Task: estimate the DD-PBE0 on HSE06 geometries result for a Mn_{Ga}-S_{N} pair in alpha-gallium(III) nitride (charge +1, spin 2, about Cs symmetry, nucleus: Mn with 3 N at 1.90 to 1.97 Å and 1 S at 2.34 Å, part of the defect and with the most spin) (remark: transition-metal guests' couplings missed their lab check; the orbital term is left out, and may be large).
Answer: isotropic hyperfine constant a of ⁵⁵Mn -51.7 MHz and axial hyperfine constant b(⁵⁵Mn) (A∥ = A_iso + 2b) 19.7 MHz